We ran r²SCAN on Pt_Pd in Mg₅Pd (P31m, #157) (1 in 12) and found that its energy of substitution is -0.6 eV. When SrAu2SnS4 (I222) is calculated with SevenNet-l3i5 (machine-learned potential), the mean atomic volume is 27 Å3/atom. We ran r²SCAN on the (110) surface of IrRh (Pmmn) (11.0 Å film) and found that its surface energy per unit area is 2.4 J m-2. We ran HSE06 on CsAcS₂ (R3m, #160) and found that its effective mass of electrons is 0.58 m0. We ran PBEsol+D3 on a 2D slab of InSbSe (Pm, #6) (4 layers) (remark: doubtful) and found that its electron affinity (EA) is 3.8 eV. When a neutral Zn interstitial in Ca2MgZn3 (R-3m) (24-atom cell, from the pure elements) is calculated with r²SCAN, the formation enthalpy is -0.2 eV. When the (100) surface of ordered Mg₀.₂Hg₀.₈Se (I4̄m2, #119) (4.3 Å film) is calculated with N12-SX, the IP is 5.7 eV. When NbMoN₂ (P3̄1m, #162) is calculated with HSE06, the mean atomic volume is 10 Å3/atom. When Ni_Co in monoclinic Pb₂CoTeO₆ (C2/m, #12) (1 in 4) is calculated with HSE06, the calculated largest spacing between adjacent energy levels near the Fermi level is 3.028 eV, the calculated E_LUMO − E_HOMO is 3.028 eV, the cell spin magnetic moment is 11 Bohr magnetons and the maximum spin magnetic moment on a single atom is 2.701 Bohr magnetons. We ran optB86b-vdW on CaPd₂Ag₄ (I4/mmm, #139) and found that its DOS near E_F (about ±0.4 eV) is 0.343 states/eV per atom. We ran WC on CaAg₂In (P6₃/mmc, #194) (remark: doubtful: it includes the strain energy of another functional's geometry) and found that its E_f is -0.3 eV per atom. We ran N12 on the (010) surface of Li₃OsO₄ (C2/m, #12) (7.2 Å film) (remark: not the ground state) and found that its net magnetic moment μ is 0.2 μB per atom.